Computed values

When aluminum and vanadium co-doped ZrO2, monoclinic P21/c polymorph, 6.25% and 6.25% of cation sites respectively (0 GPa, Zr28Al2V2O64 quasirandom supercell, single configuration) is calculated with r2SCAN+rVV10, the average bond distance of V to its bonded neighbors is 1.809 Å.